* Mg2PbS3(11-20) (space group P-3m1), 9.5 Å slab: r²SCAN conduction band minimum below the vacuum level 3.45 eV
* NaBeP(100) (space group P4/nmm), 7.5 Å slab: N12-SX conduction band minimum below the vacuum level 1.86 eV
* MgCd3Zn2S6, (10-10) surface slab, thickness ≈ 12 Å, indexed as {11-20} in the underlying hexagonal cell, O substituted for the outermost S: HSEsol conduction band minimum below the vacuum level 3.69 eV
* KHgSe(001) (space group C2/m), 14.5 Å slab: r²SCAN conduction band minimum below the vacuum level 2.37 eV
* SrZn2F6(11-20) (space group P-31m), 8.0 Å slab: GGA-PBEsol conduction band minimum below the vacuum level 3.43 eV
* GaAl2PSb2 (space group Imm2), (100) surface, 10.5 Å film: MS1 conduction band minimum below the vacuum level 4.21 eV
* Li2O, (311) surface slab, ≈14-Å-thick layer: GGA-PBEsol conduction band minimum below the vacuum level 1.45 eV
* Sc2BiSbTe6, sheet: GGA-PBEsol (remark: doubtful) conduction band minimum below the vacuum level 4.58 eV
* KBH4 (space group P42/nmc), (100) surface, 7.0 Å film: SG4 conduction band minimum below the vacuum level 1.03 eV
* RbSbTe2(11-20) (space group R3m), 4.4 Å slab: HSE06 conduction band minimum below the vacuum level 2.22 eV
* CdSnO3(010) (space group P2_1/m), 9.8 Å slab: LDA conduction band minimum below the vacuum level 5.31 eV
* In3Ga2P5 (space group Imm2), (010) surface, 10.1 Å film: WC conduction band minimum below the vacuum level 3.97 eV